{"compound": "TiNiSi4", "space_group": "R-3m", "method": "r2SCAN meta-GGA", "D(E) averaged from about 0.2 eV below to about 0.2 eV above EF [states/eV per atom]": 0.315}
{"compound": "Re1 S2 Se2 Ta1", "space_group": "P6̄m2, #187", "method": "rev-vdW-DF2", "D(E) averaged from about 0.2 eV below to about 0.2 eV above EF [states/eV per atom]": 0.702, "spin polarisation in the vicinity of the Fermi level [%]": 18.89, "largest single-site spin moment (m_max) [Bohr magnetons]": 0.359}
{"compound": "Al1 Cu1 Ti2", "space_group": "P4/mmm, #123", "system": "+3.6% shear strain between [001] and [110]", "method": "DFT (PBEsol)", "D(E) averaged from about 0.2 eV below to about 0.2 eV above EF [states/eV per atom]": 0.984, "E_strain [meV per atom]": 6.249, "σ_shear [GPa]": 3.712}
{"compound": "Al1 Br1 In1 P1", "space_group": "P4mm, #99", "method": "DFT-LDA", "D(E) averaged from about 0.2 eV below to about 0.2 eV above EF [states/eV per atom]": 0.385, "mean Fermi speed [10⁵ m/s]": 4.547}
{"compound": "Pb3 S1 Se2", "space_group": "P3̄m1, #164", "method": "DFT-LDA", "D(E) averaged from about 0.2 eV below to about 0.2 eV above EF [states/eV per atom]": 0.368, "G_Hill [GPa]": 14.93, "Hill-averaged Young's modulus [GPa]": 41.30, "elastic constant C11 [GPa]": 78.63, "elastic constant C12 [GPa]": 49.08, "elastic constant C13 [GPa]": 51.87}
{"compound": "Sn2Si3CGe4", "space_group": "R3m", "system": "at 4 GPa", "method": "vdW-DF", "D(E) averaged from about 0.2 eV below to about 0.2 eV above EF [states/eV per atom]": 0.108}
{"compound": "Cr6 Ir1 N2 Ru1", "space_group": "P4/mmm, #123", "method": "DFT (PBEsol)", "D(E) averaged from about 0.2 eV below to about 0.2 eV above EF [states/eV per atom]": 1.265}
{"compound": "Si1 Sn7", "space_group": "Cm, #8", "system": "+0.75% biaxial strain in the (001) plane", "method": "DFT (PBEsol)", "D(E) averaged from about 0.2 eV below to about 0.2 eV above EF [states/eV per atom]": 0.081, "E_strain [meV per atom]": 0.948, "mean in-plane stress σ∥ (positive = tensile) [GPa]": 0.598}
{"compound": "Sb1 Sm1 Te1", "space_group": "P4/nmm, #129", "system": "+2% biaxial strain in the (110) plane", "method": "DFT (PBE)", "D(E) averaged from about 0.2 eV below to about 0.2 eV above EF [states/eV per atom]": 2.506, "spin polarisation in the vicinity of the Fermi level [%]": 78.76, "largest single-site spin moment (m_max) [Bohr magnetons]": 5.341, "E_strain [meV per atom]": 6.830, "mean in-plane stress σ∥ (positive = tensile) [GPa]": 1.791}
{"compound": "AgCuRu", "space_group": "P3m1", "method": "DFT (PBEsol)", "D(E) averaged from about 0.2 eV below to about 0.2 eV above EF [states/eV per atom]": 0.927, "mean Fermi speed [10⁵ m/s]": 3.774, "unscreened plasma energy averaged over polarisation directions [eV]": 6.277, "ωp (basal plane) [eV]": 6.850, "free-carrier plasma energy in the c direction [eV]": 4.936, "ρ × λ (directional average) [10⁻¹⁶ Ω m²]": 6.750}
{"compound": "O4 Ta1 W1", "space_group": "Cmmm, #65", "method": "r2SCAN+rVV10", "D(E) averaged from about 0.2 eV below to about 0.2 eV above EF [states/eV per atom]": 0.444}
{"compound": "Cr2 N5 Ti2 Zr1", "space_group": "R3m, #160", "system": "+1% uniaxial strain along [0001]", "method": "DFT (PBE)", "D(E) averaged from about 0.2 eV below to about 0.2 eV above EF [states/eV per atom]": 0.360, "spin polarisation in the vicinity of the Fermi level [%]": -21.65, "largest single-site spin moment (m_max) [Bohr magnetons]": 2.347, "E_strain [meV per atom]": 0.858, "uniaxial stress (tension positive) [GPa]": 2.965}
{"compound": "manganese disilicide", "space_group": "I4/mcm, #140", "method": "DFT (PBEsol)", "D(E) averaged from about 0.2 eV below to about 0.2 eV above EF [states/eV per atom]": 0.637}
{"compound": "inverse perovskite Ti₃InC", "method": "WC", "D(E) averaged from about 0.2 eV below to about 0.2 eV above EF [states/eV per atom]": 0.678}
{"compound": "Co1 Ni1 Ru1 Si6", "space_group": "P3m1, #156", "system": "at 1.5 GPa", "method": "DFT (PBE)", "D(E) averaged from about 0.2 eV below to about 0.2 eV above EF [states/eV per atom]": 0.363}
{"compound": "GeCSi6", "space_group": "R3", "system": "-3% biaxial strain in the (0001) plane, other dimensions held", "method": "GFN1-xTB (tight binding)", "D(E) averaged from about 0.2 eV below to about 0.2 eV above EF [states/eV per atom]": 0.238, "E_strain [meV per atom]": 20.14, "mean in-plane stress σ∥ (positive = tensile) [GPa]": -6.546}
{"compound": "Si2 Sn1", "space_group": "Fm3̄m, #225", "method": "LAK", "D(E) averaged from about 0.2 eV below to about 0.2 eV above EF [states/eV per atom]": 0.501, "mean Fermi speed [10⁵ m/s]": 12.63}
{"compound": "CsCl-type CoSi", "space_group": "Pm-3m", "system": "+3.6% biaxial strain in the (111) plane", "method": "r2SCAN meta-GGA", "D(E) averaged from about 0.2 eV below to about 0.2 eV above EF [states/eV per atom]": 0.331, "mean Fermi speed [10⁵ m/s]": 3.489, "spin polarisation in the vicinity of the Fermi level [%]": -39.46, "largest single-site spin moment (m_max) [Bohr magnetons]": 0.964, "E_strain [meV per atom]": 29.00, "mean in-plane stress σ∥ (positive = tensile) [GPa]": 11.38}
{"compound": "WVS4", "space_group": "P-6m2", "method": "DFT-LDA", "D(E) averaged from about 0.2 eV below to about 0.2 eV above EF [states/eV per atom]": 0.507, "largest single-site spin moment (m_max) [Bohr magnetons]": 0.000}
{"compound": "CoNi3Ge4", "space_group": "Pm", "system": "-1% uniaxial strain along [001]", "method": "DFT (PBEsol)", "D(E) averaged from about 0.2 eV below to about 0.2 eV above EF [states/eV per atom]": 0.334, "E_strain [meV per atom]": 0.543, "uniaxial stress (tension positive) [GPa]": -1.292}
{"compound": "Fe2 Ni1 Pt1", "space_group": "Cmmm, #65", "method": "DFT (PBE)", "D(E) averaged from about 0.2 eV below to about 0.2 eV above EF [states/eV per atom]": 0.640, "mean Fermi speed [10⁵ m/s]": 4.224, "spin polarisation in the vicinity of the Fermi level [%]": -47.21, "largest single-site spin moment (m_max) [Bohr magnetons]": 2.754}
{"compound": "Fe1 K1 La1 O6 Ta1", "space_group": "F4̄3m, #216", "method": "SCAN", "remark": "doubtful: the cells may be in different spin or electronic states, so their differences needn't come from the stated change", "D(E) averaged from about 0.2 eV below to about 0.2 eV above EF [states/eV per atom]": 0.636, "spin polarisation in the vicinity of the Fermi level [%]": -44.45, "largest single-site spin moment (m_max) [Bohr magnetons]": 1.934}
{"compound": "Ag3 Bi1 Ga1 Ni3", "space_group": "Pmm2, #25", "system": "at 2.5 GPa", "method": "DFT (PBE)", "D(E) averaged from about 0.2 eV below to about 0.2 eV above EF [states/eV per atom]": 0.565}
{"compound": "Hf1 N2 Ti1", "space_group": "P4/mmm, #123", "system": "-1.5% biaxial strain in the (001) plane", "method": "DFT (PBE)", "D(E) averaged from about 0.2 eV below to about 0.2 eV above EF [states/eV per atom]": 0.391, "mean Fermi speed [10⁵ m/s]": 7.479}
{"compound": "Mo7 W1", "space_group": "Im3̄m, #229", "system": "-3% uniaxial strain along [001]", "method": "r2SCAN+rVV10", "D(E) averaged from about 0.2 eV below to about 0.2 eV above EF [states/eV per atom]": 0.505}
{"compound": "IrPt2NiSi4", "space_group": "Pm", "system": "-4.5% biaxial strain in the (001) plane, other dimensions held", "method": "DFT (PBE)", "D(E) averaged from about 0.2 eV below to about 0.2 eV above EF [states/eV per atom]": 0.228}
{"compound": "Re1 S3 Se1 Ta1", "space_group": "P3m1, #156", "method": "DFT-LDA", "D(E) averaged from about 0.2 eV below to about 0.2 eV above EF [states/eV per atom]": 0.736, "largest single-site spin moment (m_max) [Bohr magnetons]": 0.000}
{"compound": "Au1 In3 P4", "space_group": "Pmmm, #47", "method": "DFT (PBE)", "D(E) averaged from about 0.2 eV below to about 0.2 eV above EF [states/eV per atom]": 0.362}
{"compound": "D023 ZrAl3", "space_group": "I4/mmm", "system": "-1% biaxial strain in the (001) plane", "method": "r2SCAN meta-GGA", "D(E) averaged from about 0.2 eV below to about 0.2 eV above EF [states/eV per atom]": 0.243, "E_strain [meV per atom]": 2.922, "mean in-plane stress σ∥ (positive = tensile) [GPa]": -2.861}
{"compound": "TiNi2In", "space_group": "Fm-3m", "system": "+1.5% biaxial strain in the (001) plane", "method": "DFT (PBEsol)", "D(E) averaged from about 0.2 eV below to about 0.2 eV above EF [states/eV per atom]": 0.872, "mean Fermi speed [10⁵ m/s]": 2.730, "E_strain [meV per atom]": 2.839, "mean in-plane stress σ∥ (positive = tensile) [GPa]": 2.229}
{"compound": "Ag1 As1 Cl1 Ni1", "space_group": "R3m, #160", "system": "+1.6% biaxial strain in the (0001) plane", "method": "DFT (PBE)", "D(E) averaged from about 0.2 eV below to about 0.2 eV above EF [states/eV per atom]": 0.651, "mean Fermi speed [10⁵ m/s]": 3.105, "E_strain [meV per atom]": 1.696, "mean in-plane stress σ∥ (positive = tensile) [GPa]": 0.928}
{"compound": "CuNi2O3", "space_group": "P-3m1", "method": "r2SCAN meta-GGA", "D(E) averaged from about 0.2 eV below to about 0.2 eV above EF [states/eV per atom]": 0.432, "spin polarisation in the vicinity of the Fermi level [%]": 100, "largest single-site spin moment (m_max) [Bohr magnetons]": 1.556}